Calculated properties

crystal; case; method; remark; spacing between cation layers 1 and 2 (counted from the polarization's positive face) [Å]; spacing between cation layers 2 and 3 (counted from the polarization's positive face) [Å]; spacing between cation layers 3 and 4 (counted from the polarization's positive face) [Å]; spacing between cation layers 4 and 5 (counted from the polarization's positive face) [Å]
a free-standing (0001) film of 5 cation layers cut from wurtzite (P63mc) ZnO; bare, faces named by its polarization as cut; r2SCAN+rVV10; "not checked against measurements; the film left that phase as it relaxed, and what it became depends on the search"; 2.372; 2.417; 2.426; 2.369